Simulation summary

With DFT-r2SCAN, we obtain for Pd2Ag3 in P21/m an enthalpy of formation of 0.0 eV/atom.
With DFT-r2SCAN, we obtain for NbPd2 in Immm a Vzz(Nb) of -3.63 ×10²¹ V/m², an EFG asymmetry parameter η at the Nb site of 0.77, a magnitude of e²qQ/h at the Nb site of 28.1 MHz and a highest Nb NQR frequency of 4.44 MHz.
Calculations on NiNb₃Se₆ in P6₃22, hexagonal with DFT-r2SCAN yield a compression modulus of 75 GPa.
With DFT-r2SCAN, we obtain for Ni₂RhP in Cmcm, orthorhombic an electron occupation of the 3d subshell per nickel atom of 8.8, a centroid of the occupied Ni 3d PDOS (EF = 0) of -2.11 eV, an electron occupation of the 4d subshell per rhodium atom of 8.3, a centroid of the occupied Rh 4d PDOS (EF = 0) of -2.66 eV, an electron occupation of the 3p subshell per phosphorus atom of 3.6 and a centroid of the occupied P 3p PDOS (EF = 0) of -6.06 eV.
With DFT-r2SCAN, we obtain for TaPd₄Au₃ in C2/m, monoclinic a reflectance at a wavelength of 450 nm of 63 %, a reflectance at a wavelength of 550 nm of 57 %, a reflectance at a wavelength of 633 nm of 56 % and a reflectance at a wavelength of 650 nm of 57 %.
Calculations on Fr₂Cu₃FeF₁₂ in C2/m, monoclinic with r2SCAN+U yield a Fermi-level density of states g(EF) in the presence of SOC of 0.10 per eV per atom.
Calculations on RaCeO₃ in Imma, orthorhombic with DFT-r2SCAN yield a volume of 18 Å^3/atom.
With DFT-r2SCAN, we obtain for TlCuUS₄ in P2₁/m, monoclinic a calculated band gap in the presence of spin-orbit coupling of 0.00 eV.
Calculations on Mo₂GeB in P6₃/mmc, hexagonal with DFT-r2SCAN yield a CIE L* of 75, a redness (a*) of 7, a colour coordinate b* of 7 and a C* (CIELAB color) of 9.
Calculations on CuCdCr₄Se₈ in F4̄3m, cubic with DFT-r2SCAN yield an electronic DOS at the Fermi energy of 0.34 per eV per atom.
Calculations on V12Rh3Si in Pmmm with DFT-r2SCAN yield an imaginary dielectric function ε2 (interband only) at 3 eV of 18 and an imaginary dielectric function ε2 (interband only) at 5 eV of 10.
With DFT-r2SCAN, we obtain for Mn₄AsP₃ in Pmm2, orthorhombic (remark: metallic, and in good metals electrons carry most of the heat) a Pugh ratio (K/G) of 1.26, a longitudinal sound velocity of 5.11 km s⁻¹, a transverse wave speed cT of 3.17 km s⁻¹, a mean sound speed of 3.50 km s⁻¹, a Debye characteristic temperature of 422 K and a κL,min of 1.0 W/m-K.
With DFT-r2SCAN, we obtain for Ir₂CrAl in I4/mmm, tetragonal an average Bader volume of Ir of 20.4 Å^3, an average Bader volume of Cr of 9.1 Å^3 and an average Bader volume of Al of 4.6 Å^3.
With r2SCAN+rVV10, we obtain for Ba₃Zr₂Se₇ in I4/mmm, tetragonal a volume of 30 Å^3/atom.
Calculations on MnSbSe₂ in P2₁/m, monoclinic with r2SCAN+rVV10 yield an electron occupation of the 3d subshell per manganese atom of 5.3, a centroid of the occupied Mn 3d PDOS (EF = 0) of -3.51 eV, an electron occupation of the 5s subshell per antimony atom of 1.8, a centroid of the occupied Sb 5s PDOS (EF = 0) of -8.90 eV, an electron occupation of the 5p subshell per antimony atom of 2.9 and a centroid of the occupied Sb 5p PDOS (EF = 0) of -3.20 eV.
With DFT-r2SCAN, we obtain for C15 NbCo₂ a reflectance at a wavelength of 450 nm of 57 %, a reflectance at a wavelength of 550 nm of 56 %, a reflectance at a wavelength of 633 nm of 60 % and a reflectance at a wavelength of 650 nm of 59 %.